Calculated properties

amorphous In-Ga-Zn-O (In:Ga:Zn = 1:2:1), In atom (with a share of the trapped electrons; neighbours O at 2.12, 2.17, 2.26 and 2.28 Å; nearest metal Ga at 2.64 Å; 1.74 Å from the defect) at an O vacancy (charge 0; the missing O was bonded to 1 In and 2 Ga; nearest metals Ga at 1.4 Å, In at 1.7 Å, Ga at 2.9 Å, Zn at 3.3 Å and Ga at 3.4 Å) / HSE06 ΔSCF on r2SCAN geometries (remark: not checked against measurements; a learned potential made the glass) / In 3d core-level binding energy shift relative to the In average in the defect-free film -0.62 eV
amorphous indium-zinc oxide (1:3 In:Zn), Zn atom (bonded to 4 O at 1.96 to 2.01 Å), melt-quench model no. 3, without defects / DFT-r2SCAN (remark: such values missed their lab check; a learned potential made the glass) / nuclear quadrupole coupling constant C_Q of ⁶⁷Zn 8.8 MHz / electric-field-gradient (EFG) asymmetry η 0.71
SiO2 on the polar faces of 4H-SiC, O atom (bonded to 2 Si at 1.59 to 1.63 Å with an angle of 127°; 1.6 Å from the defect's centre; 2.8 Å into the amorphous SiO2 from the interface at the Si face (0001) of 4H-SiC) at a Si dangling bond (backed by three O) (charge +1; 4.3 Å into the amorphous SiO2 from the interface at the Si face (0001) of 4H-SiC) in a stack / HSE06 ΔSCF (remark: atoms' shifts narrowly missed their lab check; one small model of the interface) / core-level shift (CLS) of O 1s from its mean binding energy inside the pristine (defect-free) amorphous SiO2 1.36 eV
amorphous In-Ga-Zn oxide (In:Ga:Zn = 2:1:3), In atom (bonded to 6 O; to 5 O without the defect; 3.84 Å from the defect) at interstitial H (charge -1; as H on metal; nearest metals Zn at 1.6 Å, Zn at 1.7 Å, In at 2.9 Å, In at 3.1 Å and Zn at 3.3 Å) / DFT-r2SCAN (remark: such values missed their lab check, which had only other elements; a learned potential made the glass; usually not the lowest form at this charge) / C_Q(¹¹⁵In) 165 MHz / electric-field-gradient (EFG) asymmetry η 0.77
single adatom of Mo on Cu(100) with one quarter of its top-layer sites taken by Ga / RPBE (remark: not checked against measurements; the adatom is metastable, as it's lower once it enters or rearranges the surface; the added element's arrangement is assumed) / ΔE_hop, easy direction 0.471 eV / exchange diffusion barrier with a surface atom 0.435 eV
Ti2N [P4_2/mnm], tin diffusion via vacancies, at a Ti lattice site with a paired Ti vacancy, rich limits bounded by the pure elements or by spontaneously forming vacancies, no competing compounds included / optB86b-vdW on r2SCAN geometries (remark: the same calculation in r2SCAN missed its lab check; diffusion in real samples may be far faster) / diffusion activation energy at the equilibrium vacancy concentration under Ti-rich conditions 4.79 eV / diffusion activation energy at the equilibrium vacancy concentration under N-rich conditions 2.61 eV
the gas-phase dissociation Ir(EtCp)(CO) → Ir(EtCp) + CO / PBE0-D3(BJ)//ωB97X-D3(BJ) (remark: not checked against measurements; a ground state's spin is unsure) / ΔE_diss(0 K) 3.14 eV
gas-phase dissociative electron attachment e⁻ + RhCp(CO)2 → RhCp(CO)⁻ + CO / B2GP-PLYP-D3(BJ)//ωB97X-D3(BJ) (remark: not checked against measurements) / thermochemical threshold at 0 K 0.89 eV